DFT results

clean amorphous InGaZnO$_4$ after addition of HF at 7.7 nm⁻², recoil ejection of H2O from the surface, kick along the outward normal to the group H2O as a whole, which has 1 O-Zn bond to the surface and whose O lies 0.65 Å below the highest atom, 1.16 nm² cell at 0 K, one trajectory after a recoil of 1.765 eV by r²SCAN molecular dynamics (remark: may be off, as the trajectory didn't conserve energy well; a learned potential made the glass) -> magnetic moment summed over the atomic spheres of the H$_2$O at 133.3 fs 0.00 μ_B, magnetic moment summed over the atomic spheres of the H$_2$O at 158.8 fs 0.00 μ_B